r2SCAN+rVV10 predicts that a neutral N interstitial defect in tetragonal TiPd$_{8}$ (space group I4/mmm) (27-atom cell) has a DOS near E$_{F}$ (about ±0.4 eV) of 0.844 states/eV per atom.